| Crystal | Space group | System | Functional | Remark | Result |
|---|---|---|---|---|---|
| SnFeAg₂Se₄ | Pmn2₁ | - | r2SCAN | not the ground state | maximum atom-resolved spin moment 3.355 Bohr magnetons |
| Rb3MnH5 | I4/mcm | - | optB88-vdW | not the ground state | maximum atom-resolved spin moment 4.163 Bohr magnetons |
| (0 1 0)-oriented VMg₅O₆ surface | C2/m | 13.4 Å slab | LDA+U | - | maximum atom-resolved spin moment 2.676 Bohr magnetons |
| (0 1 0)-oriented Mn₂La₃N₅ surface | Immm | 7.5 Å slab | HSE12s | not the ground state | maximum atom-resolved spin moment 3.246 Bohr magnetons |
| BaVF6 | R-3m | - | PBEsol | - | maximum atom-resolved spin moment 0.815 Bohr magnetons |
| TiCsTeSe | Cc | - | r²SCAN+rVV10 | - | maximum atom-resolved spin moment 0.876 Bohr magnetons; mixing energy relative to CsTiTe₂ and CsTiSe₂ in the C2/c structure 4.437 meV per atom |
| wolframite-type TaScO₄ | - | H_O defect (next to 2 Sc and 1 Ta), site fraction 1/16 | r²SCAN+D3(BJ) | doubtful: differences from other cells or methods may come from unequal k-meshes, smearings or other settings | maximum atom-resolved spin moment 0.367 Bohr magnetons |
| orthorhombic VCaO₃ | - | Cl_O defect (5-fold site), 8.33% Cl doping | r2SCAN | doubtful | maximum atom-resolved spin moment 1.165 Bohr magnetons |
| LuSeO₃F | P2₁/m | H_O defect (3-fold site), site fraction 1/12 | HSE06 | doubtful: differences from other cells or methods may come from unequal k-meshes, smearings or other settings | maximum atom-resolved spin moment 0.183 Bohr magnetons |
| HoNaRb₂F₆ | I4/m | - | PBEsol+SOC | doubtful | maximum atom-resolved spin moment 3.748 Bohr magnetons; highest atom-resolved orbital moment mL in absolute value 3.047 Bohr magnetons |
| (0 0 1)-oriented CrAgSrTe₃ surface | P2₁/m | 9.4 Å slab | PBEsol+U | - | maximum atom-resolved spin moment 3.877 Bohr magnetons |
| (1 0 0)-oriented MnTiO₄ surface | I4̄m2 | 5.6 Å slab | r2SCAN | - | maximum atom-resolved spin moment 2.825 Bohr magnetons |
| NiS6F2 | C2/m | - | rVV10 | not the ground state | maximum atom-resolved spin moment 1.541 Bohr magnetons |
| (112̄0)-oriented FeRbO₆I surface | P312 | 10.1 Å slab | PBEsol | - | maximum atom-resolved spin moment 2.853 Bohr magnetons |
| NbGdO₄ | I4₁/a | - | HSEsol | - | maximum atom-resolved spin moment 6.945 Bohr magnetons |
| (1 1 0)-oriented VNiO₄ surface | C2/c | 13.6 Å slab | HSE06 | - | maximum atom-resolved spin moment 1.668 Bohr magnetons |